Simulation summary

We ran r²SCAN+rVV10 on Cr1 Fr2 Se2 [Ibam] and found that its field gradient Vzz (Fr) is -11.5 ×10²¹ V/m², its field gradient's asymmetry (Fr) is 0.78, its field gradient Vzz (Cr) is -4.11 ×10²¹ V/m², its field gradient's asymmetry (Cr) is 0.18, its quadrupole coupling size (Cr) is 14.9 MHz and its highest NQR line (Cr) is 7.50 MHz.
We ran r2SCAN on Bi1 O1 P1 Sc3 [P2<sub>1</sub>/m] and found that its states at the Fermi level is 0.47 per eV per atom.
When Cu2 Pd1 Y3 [Cmmm] is calculated with r2SCAN, the volume is 21 Å³/atom.
We ran r²SCAN+U on Mg1 Mn4 O8 [Imm2] and found that its calculated band gap is 0.8 eV.
We ran r2SCAN on Au1 Hf3 Pt2 Zn3 [P-62m] and found that its resistivity times mean free path along worst axis is 34.7 ×10⁻¹⁶ Ω m².
When Ca2 Mn1 O4 [Cmce] is calculated with HSE06, the calculated least direct gap is 2.70 eV.
We ran r²SCAN+rVV10 on C24H28B2CaN16O2 [P-1] and found that its shear modulus is 6.3 GPa, its Young's modulus is 16.4 GPa, its Poisson ratio is 0.31, its density is 1.43 g/cm³, its hydrostatic bulk modulus is 12.9 GPa and its universal anisotropy index is 2.7.
We ran r2SCAN on In1 La2 O6 Tl1 [P2<sub>1</sub>/c] and found that its mean Bader basin volume (Tl) is 15.2 Å³, its mean Bader basin volume (La) is 18.5 Å³, its mean Bader basin volume (In) is 11.4 Å³ and its mean Bader basin volume (O) is 13.8 Å³.
We ran r²SCAN+rVV10 on Au1 Ba2 P2 [C2/m] and found that its mean Bader charge (Ba) is 1.31 e, its mean Bader charge (Au) is -0.55 e and its mean Bader charge (P) is -1.03 e.
When CsNaAgAs [P21/m] is calculated with HSE06, the calculated band gap is 1.4 eV.
When Fe2 O9 Sr3 Ti1 [P4/mmm] is calculated with r²SCAN+U, the net moment is 0.5 μB/atom.
When B4 Ta1 Ti1 [I-4m2] is calculated with r2SCAN, the plasma frequency is 6.12 eV, the rms Fermi velocity is 7.57 ×10⁵ m/s, the resistivity times mean free path is 10.2 ×10⁻¹⁶ Ω m², the lowest plasma frequency is 5.49 eV, the highest plasma frequency is 6.40 eV and the resistivity times mean free path along best axis is 9.58 ×10⁻¹⁶ Ω m².
When Mg1 Mn2 Se4 [Fd-3m] is calculated with r2SCAN, the nearest neighbours (Mg–Se) is 2.55 Å and the nearest neighbours (Mn–Se) is 2.60 Å.
When Cu4 Ga3 In1 La2 [P-4m2] is calculated with r2SCAN, the width of hyperbolic range is 0.00 eV and the mean interband ε2 from 800 to 2500 nm is 33.
When Be4 Cr1 Ir1 [F-43m] is calculated with r2SCAN, the energy of formation is -0.5 eV/atom.
When In2ZrBr6 [P21/c] is calculated with r²SCAN+rVV10, the nearest neighbours (Zr–Br) is 2.63 Å and the nearest neighbours (In–Br) is 3.25 Å.
When K1 P15 [P-1] is calculated with r²SCAN+rVV10, the electrons per atom (filled shells, K 3p) is 6.0, the band centre from the valence band top (filled shells, K 3p) is -13.68 eV, the electrons per atom (filled shells, P 3p) is 3.4 and the band centre from the valence band top (filled shells, P 3p) is -3.83 eV.
When Mg2 N1 Na2 O9 P3 [P2<sub>1</sub>3] is calculated with r2SCAN, the bulk over shear modulus is 1.93, the longitudinal sound speed is 6.57 km/s, the transverse sound speed is 3.64 km/s, the mean sound speed is 4.05 km/s, the Debye temperature is 533 K and the minimum lattice thermal conductivity is 1.5 W/(m K).
We ran r²SCAN+U on Cr2 Mo1 O6 V1 [R3] and found that its energy above hull is 22 meV/atom and its density is 5.55 g/cm³.
When La3 Rh4 Sn4 [I-43m] is calculated with r2SCAN, the volume is 24 Å³/atom.
We ran r2SCAN on Au1 Hf1 Nb2 [P4mm] and found that its nearest neighbours (Nb–Nb) is 2.80 Å and its nearest neighbours (Hf–Au) is 2.90 Å.
When SrLaO2(O2) [Cm] is calculated with r2SCAN, the bulk modulus is 67 GPa.
When Mn2Pd6Cu [P42/mnm] is calculated with r2SCAN, the resistivity times mean free path along worst axis is 26.2 ×10⁻¹⁶ Ω m².
When Li2TlPS4 [I-42m] is calculated with r2SCAN, the electrons per atom (filled shells, Tl 6s) is 1.9, the band centre from the valence band top (filled shells, Tl 6s) is -3.81 eV, the electrons per atom (filled shells, Tl 6p) is 1.0, the electrons per atom (filled shells, P 3p) is 2.8, the electrons per atom (filled shells, S 3p) is 4.7 and the band centre from the valence band top (filled shells, S 3p) is -2.60 eV.